First-principles data

Pd3B (space group Pnma) / DFT-r2SCAN / net magnetic moment 0.00 μB per atom
Ag10Pb3S2F4 (space group I4/mmm) / DFT-r2SCAN / net magnetic moment 0.00 μB per atom